Calculations on a Cl atom (in Cl3Si; bonded to Si) of the adsorbed product of the step SiCl4 → SiCl3* + Cl* on bare Mo(110) (coverage 0.89 per nm²) with RPBE ΔSCF on r2SCAN+rVV10 geometries (remark: not checked against measurements; the product may have lower forms; a charge-transfer final state, so the main line may lie higher) yield a Cl 2p3/2 CLS vs. Si-bonded Cl in gas-phase SiCl4 (WF of the adsorbate-free surface added) of -2.89 eV.
With PBEsol ΔSCF on r2SCAN+rVV10 geometries, we obtain for a Cl atom (in Cl2MoO; bonded to Mo) of the adsorbed product of the step O-MoOCl3* + H → O-MoOCl2* + HCl (earlier: MoOCl4 binds at O-H and loses Cl as HCl) on α-cristobalite SiO2(101) surface with 4.9 single silanol groups per nm² (adsorbed at an areal density of 0.61/nm²) (remark: not checked against measurements; the product may have lower forms) a Cl 2p3/2 binding energy shift relative to Cl bonded to Mo in gas-phase MoOCl4 of -1.40 eV.
With r2SCAN ΔSCF on r2SCAN+rVV10 geometries, we obtain for a Cl atom (bonded to Al; accepting an H bond from N) of intact adsorbed AlMe2Cl on Si(100)-(2×1) slab with one NH2 at the same end of every dimer in a row and one H at the opposite end (adsorbed at an areal density of 0.85/nm²) (remark: not checked against measurements) a core-level Cl 2p3/2 binding-energy shift (relative to Cl bonded to Al in gaseous AlMe2Cl) of -2.60 eV, an initial-state part of the Cl 2p3/2 shift (relative to Cl bonded to Al in gaseous AlMe2Cl) of -0.93 eV and a final-state (screening) part of the Cl 2p3/2 shift (relative to Cl bonded to Al in gaseous AlMe2Cl) of -1.67 eV.
Calculations on a Cl atom (in Cl3Si; bonded to Si, and to Ir of the surface) of reacted SiCl4 (split into Cl3Si (on Ir) and Cl (on Ir)) on clean Ir(111) (adsorbed at an areal density of 0.98/nm²) with r2SCAN ΔSCF on r2SCAN+rVV10 geometries (remark: not checked against measurements; other products may be lower) yield a Cl 2p3/2 CLS vs. Si-bonded Cl in gas-phase SiCl4 (WF of the adsorbate-free surface added) of -2.27 eV, an initial-state part of BE(Cl 2p3/2) + Φ(adsorbate-free surface) − BE(2p3/2 of Si-bonded Cl in SiCl4 gas) of 0.69 eV and a core-hole screening part of the Cl 2p3/2 CLS relative to Cl bonded to Si in an isolated SiCl4 molecule, with the pre-adsorption surface work function added to the binding energy of -2.96 eV.